According to ωB97X-D3(BJ), gaseous MoH6 (name: molybdenum hexahydride) has a Hirshfeld charge on the Mo atom of 0.52 e, a least positive Hirshfeld charge on one H atom of -0.11 e and a most positive Hirshfeld charge on one H atom of -0.06 e. At the B2GP-PLYP-D3(BJ)//ωB97X-D3(BJ) level, the reaction MnH(CO)2(g) + e⁻ → MnH(CO)⁺(g) + CO(g) + 2e⁻ (remark: not checked against measurements; a ground state's spin is unsure; spin-contaminated) shows a thermochemical threshold energy at 0 K of 7.07 eV.